compound	space group	case	method	remark	result
Bi2GeTeO8	#13	-	r²SCAN	-	density 7.54 g/cm³; energy above competing phases 90 meV/atom; cohesive energy 4.10 eV/atom
FeReO5	P4/n	(001) surface	r2SCAN+U	-	surface energy 0.2 J/m2
BaSm2PdO5	#127	-	HSE06	4f levels left out	calculated least direct gap 4.13 eV
Nb3AlSi2Sb3	#59	-	r²SCAN	-	volume 19 Å³/atom